Compound; Case; Functional; Remark; log10 of the uptake rate on TiN(100) over that on Al₂O₃ at 250 °C; log10 of the uptake rate on TiN(100) over that on Al₂O₃ at 400 °C; log10 of the uptake rate on TiN(100) over that on Al₂O₃ at 550 °C
bare TiN(100) versus amorphous Al2O3 with 7.2 OH per nm²; initial uptake of WCl5 with no inhibitor, precursor at 10 Pa; transition-state theory on optB88-vdW//r²SCAN+rVV10 (no better than guessing on published processes); "r2SCAN+rVV10 missed its lab check on sticking probabilities; first steps on ideal surfaces, not a film's selectivity; one patch of a glass that a learned potential made; the slab has a lower form; this approach missed its lab check on selectivity; uptake on TiN(100) may be too high"; 0.0; 0.0; 0.0